## 6-atom W cluster on the bare NiAl(110) surface, lowest-energy flat-lying configuration
r2SCAN+rVV10 results
closest W···W contact within the cluster: 2.33 angstrom
d_min(Ni_surf): 2.49 angstrom
cluster charge by Bader (QTAIM) partitioning: -1.58 e
ms of the cluster (Hirshfeld, net): 0.9 μ_B
cluster–substrate binding energy excluding the relaxation of the detached cluster (positive = bound): 15.98 eV